HO–Si(O)–O–Si–CH3 dimers | GGA-PBE | strain and crowding energy 0.53 eV per dimer | ionisation energy 4.87 eV
CuGaSe2 grown in a hydrogen ambient (10^−2 bar, 370 °C, anion share 1, Cu share 0.76) with Li at a doping level of 10^18.5 cm⁻³ and given a post-growth anneal at 350 °C | r2SCAN | acceptor level 0.0408 eV | log10 of the compensating charge per cm³ 17.48 | supersaturation -0.395 eV
potassium pertechnetate (KTcO4) (#62) | r²SCAN | formation energy -1.8 eV per atom; vs lab value: KTcO4 (I41/a): formation enthalpy -1035.1 kJ/mol (298 K)
MgNiSi (#62) | LDA | density 4.54 g/cm³ | states at Fermi level 0.35 per eV per atom
CaAuSi(11-21) (#187) | r²SCAN | work function 3.7 eV
LaY[Rh(CN)6]2 | r2SCAN-D4 | stiffness under even strain 21.7 GPa | binding of H2 8.16 kJ/mol | largest sphere that fits 4.24 Å
H–Si–CH2–Si(O)–OCH3 dimer under +1.5% strain | GGA-PBE | strain and crowding energy 0.88 eV per dimer | ionisation energy 3.58 eV
zinc chromate (ZnCrO4) (#63) | r2SCAN+rVV10 | volume 12 Å³ per atom
magnesium-doped GaAs with a dopant concentration of 10^18.07 cm⁻³, annealed at 600 °C after growth at 1000 °C, an anion share of 0.37 and a hydrogen partial pressure of 10^−4 bar | HSE (33% exact exchange) defect energies in mass action | log10 of the holes per cm³ 18.03 | log10 of the compensating charge per cm³ 12.64 | supersaturation -0.558 eV
Mg15Os6Sb2H36 (Pm) | r²SCAN | volume 10 Å³ per atom
CsAu3Sn4 (#164) | GGA-PBE | formation energy -0.2 eV per atom
Hf2Tl3C (P-3m1) | r2SCAN+rVV10 | magnetic moment 0.0 μB per atom